Computed values

Within r2SCAN, Ge$_3$N$_4$ (#220) is found to have an elastic constant (C11) of 292 GPa, an elastic constant (C12) of 164 GPa and an elastic constant (C44) of 163 GPa.

Within r2SCAN, PrAlH$_6$ (#166) (remark: has imaginary modes) is found to have a most imaginary phonon frequency of -137 cm-1 and a highest phonon frequency of 1713 cm-1.